With r²SCAN, we obtain for a neutral vacant Al site in antiperovskite Sm<sub>3</sub>AlC (40-atom host supercell) a near-Fermi-level density of states (DOS, window half-width ≈ 0.4 eV) of 1.749 states/eV per atom, a spin polarization near E<sub>F</sub> of 50.60 % and a maximum atom-resolved spin moment of 5.358 μ_B.
With MACE-MPA-0 (machine-learned potential), we obtain for a neutral Rh-on-Co antisite in SrRhCoSi2 (space group I-4m2) (25-atom cell, from the pure elements) a ΔE<sub>f</sub> of -1.16 eV.